Calculated properties

corundum-type In2O3, copper incorporated on the indium sublattice, 6.25% Cu | DFT-PBEsol | total spin magnetic moment of the cell: 2 μB | max. atomic spin moment m_s: 0.895 μB
chalcopyrite AgInS2 (space group I-42d, tetragonal), bismuth incorporated on the sulfur sublattice, 1 in 16 | r2SCAN+D4 | total spin magnetic moment of the cell: 1 μB | max. atomic spin moment m_s: 0.313 μB
Mg5Ni3O8 (space group R-3m, rhombohedral), neutral oxygen vacancy (next to 4 Mg and 2 Ni), 32-atom cell | BEEF-vdW (remark: doubtful: the moment doesn't fit the electron count, so bands are partly filled on this k-mesh) | total spin magnetic moment of the cell: 10.12 μB | max. atomic spin moment m_s: 1.549 μB
KP (space group P2_12_12_1, orthorhombic), silicon incorporated on the phosphorus sublattice (6-fold site), 1 in 16 | AM05 | total spin magnetic moment of the cell: 1 μB | max. atomic spin moment m_s: 0.407 μB